Calculations on an interstitial Cu atom next to a Si substitutional on Hf (Cu<sub>i</sub>–Si<sub>Hf</sub>) in monoclinic HfO<sub>2</sub> (charge 0, spin 1/2, about C1 symmetry, nucleus: Hf with 7 O at 2.04 to 2.24 Å, 5.13 Å from the atom with the most spin) with DFT-HSE06 (remark: hardly checked against measurements for such a metal; the isotropic part lacks core polarization) yield a hafnium-177 hyperfine interaction tensor eigenvalue closest to zero of 6.34 MHz, a principal component of A(¹⁷⁷Hf) with the second-largest magnitude of 6.59 MHz and a hafnium-177 hyperfine interaction tensor eigenvalue farthest from zero of 8.18 MHz.